First-principles data

a free-standing (100) film of 8 cation layers cut from rock salt (Fm-3m) MgO, at -2% biaxial strain, bare | r2SCAN+rVV10 (remark: not checked against measurements) | in-plane stress along the cell's 2.90 Å edge (of the equally strained bulk crystal, positive if tensile) -8.38 GPa | in-plane stress perpendicular to the cell's 2.90 Å edge (of the equally strained bulk crystal, positive if tensile) -8.38 GPa | in-plane shear stress magnitude along the cell's 2.90 Å edge (of the equally strained bulk crystal) 0.00 GPa | surface stress along the cell's 2.90 Å edge (positive if tensile) 3.36 N/m | surface stress perpendicular to the cell's 2.90 Å edge (positive if tensile) 3.37 N/m | magnitude of the shear surface stress along the cell's 2.90 Å edge 0.00 N/m